When Nb3CN2 [R32] is calculated with DFT-PBE, the density of states N(E) averaged over approximately EF ± 0.4 eV is 0.392 states/eV per atom.

When a neutral Ru vacancy in Ru2FeSn [Fm-3m] (32-atom cell, from the pure elements) is calculated with MACE-MPA-0 (machine-learned potential), the ΔEf is 0.6 eV.

When a 2D sheet of TlGa3Ge4Te4 [Cm] (1-layer) is calculated with PBEsol+D3 (remark: doubtful: it includes the strain energy of another functional's geometry), the ΔEf is -0.1 eV/atom.

When a (110) slab of beta-brass (CuZn) (thickness t = 8.2 Å) is calculated with DFT-PBE, the computed band-gap energy is 0.0 eV. Experimentally, bulk CuZn (Pm-3m) has a band gap of 0 eV (metallic, no gap).